[r²SCAN+rVV10] Ag2 Fe1 K1 O8 V2 (P-3m1, no. 164): mass density = 4.89 g/cc, energy relative to competing phases = 27 meV atom⁻¹, E_coh per atom = 5.11 eV atom⁻¹
[r²SCANh] Al1 Cd1 Ga1 S4 (I-4, no. 82): computed minimum direct band gap = 3.63 eV, mass density = 3.53 g/cc, energy relative to competing phases = 1 meV atom⁻¹